Within r²SCAN, MoP (molybdenum phosphide) (P-6m2, #187) (WC-type structure, in shear on (0001) along [1-100], other stresses relaxed) is found to have a bond distance r_Mo–P (bond with the largest elongation, shear strain 0%) of 2.453 angstrom, a bond distance r_Mo–P (bond with the largest elongation, shear strain 1.4%) of 2.471 angstrom, a bond distance r_Mo–P (bond with the largest elongation, shear strain 3.5%) of 2.499 angstrom, a bond distance r_Mo–P (bond with the largest elongation, shear strain 7%) of 2.552 angstrom, a bond distance r_Mo–P (bond with the largest elongation, shear strain 10.5%) of 2.615 angstrom and a bond distance r_Mo–P (bond with the largest elongation, shear strain 14%) of 2.695 angstrom.